PBEsol on r²SCAN+rVV10 geometries run on freestanding ZrO2 membrane with (100) faces and 8 cation layers, derived from the tetragonal P42/nmc polymorph, indexed with a = 3.6 Å, b = 3.6 Å, c = 5.2 Å, 3 × (O → 2 F) per 37 Å² surface cell on each side (remark: not checked against measurements) finished: parent-crystal ΔE vs. bulk monoclinic (P21/c) = 78.7 meV per cation
r²SCAN on r²SCAN+rVV10 geometries run on freestanding Hf0.5Zr0.5O2 membrane with (110) faces and 6 cation layers, derived from the tetragonal P42/nmc polymorph, indexed on a 3.6 × 3.6 × 5.2 Å cell, Hf and Zr in alternate planes, with 1 × (3 O replaced by 2 N) on each face per 26 Å² cell (remark: not checked against measurements) finished: parent-crystal ΔE vs. bulk monoclinic (P21/c) = 114.1 meV per cation
LDA on r²SCAN+rVV10 geometries run on freestanding HfO2 membrane with (110) faces and 12 cation layers, derived from the tetragonal P42/nmc polymorph, indices in the a, b, c = 3.6, 3.6, 5.2 Å setting, adsorbate-free (remark: not checked against measurements) finished: parent-crystal ΔE vs. bulk monoclinic (P21/c) = 114.6 meV per cation